Calculated properties

With hybrid DFT (HSE06), we obtain for ZrAu in P4/nmm a density of states within about 0.2 eV of the Fermi level of 0.424 states/eV per atom and a mean Fermi velocity of 5.542 10⁵ m/s. With r2SCAN+SOC, we obtain for WPt5 in P-62m (at 1.5 GPa) a density of states within about 0.2 eV of the Fermi level of 0.991 states/eV per atom. Calculations on the rhodium antimonide RhSb in No. 194 with HISS yield a density of states within about 0.2 eV of the Fermi level of 0.328 states/eV per atom and a mean Fermi velocity of 10.29 10⁵ m/s. With HISS, we obtain for the calcium copper phosphide CaCu$_4$P$_2$ in No. 166 (-0.5% biaxial strain in the (0001) plane) a density of states within about 0.2 eV of the Fermi level of 0.087 states/eV per atom, an energy relative to the unstrained cell of 0.580 meV/atom and a mean in-plane stress, positive in tension of -1.224 GPa. Calculations on NiCu intermetallic in No. 38 with hybrid DFT (HSE06) yield a density of states within about 0.2 eV of the Fermi level of 0.289 states/eV per atom, a spin polarisation near the Fermi level of -10.28 % and a largest spin moment on one atom of 0.968 μB. Calculations on Ti$_3$Al$_5$ intermetallic in No. 42 with AM05 yield a density of states within about 0.2 eV of the Fermi level of 0.935 states/eV per atom. Calculations on GaAl3N3As in Amm2 with DFT (PBEsol) yield a density of states within about 0.2 eV of the Fermi level of 0.102 states/eV per atom. With mTASK, we obtain for CsRbHgF6 in P3m1 (remark: doubtful: the average over energy may be far from the value at the Fermi level itself, and can even change the other way) a density of states within about 0.2 eV of the Fermi level of 1.135 states/eV per atom. With PBEsol+SOC, we obtain for the hafnium telluride HfTe in No. 62 a density of states within about 0.2 eV of the Fermi level of 0.358 states/eV per atom. With DFT (r2SCAN), we obtain for ScNi4Cu in F-43m a density of states within about 0.2 eV of the Fermi level of 1.003 states/eV per atom. Calculations on HfMoS$_3$Te in No. 156 (at 4 GPa) with rVV10 yield a density of states within about 0.2 eV of the Fermi level of 0.678 states/eV per atom. Calculations on Zr2NbMoC3 in R3m (on the lattice of Ta2NbMoC3) with r2SCAN+D3(BJ)+SOC yield a density of states within about 0.2 eV of the Fermi level of 0.400 states/eV per atom. With DFT (r2SCAN), we obtain for Ru2Al3 in I4/mmm (+1.12% shear strain between [100] and [001]) a density of states within about 0.2 eV of the Fermi level of 0.244 states/eV per atom, an energy relative to the unstrained cell of 0.675 meV/atom and a shear stress of 1.419 GPa. With DFT-LDA, we obtain for ZrIr$_2$Zn intermetallic in No. 225 a density of states within about 0.2 eV of the Fermi level of 0.125 states/eV per atom. Calculations on the zirconium aluminum germanide Zr$_4$AlGe in No. 97 with SCAN+rVV10 yield a density of states within about 0.2 eV of the Fermi level of 0.696 states/eV per atom. With hybrid DFT (HSE06), we obtain for Hf$_4$MoPd intermetallic in No. 123 (on the lattice of Ti4MoPd) a density of states within about 0.2 eV of the Fermi level of 0.725 states/eV per atom.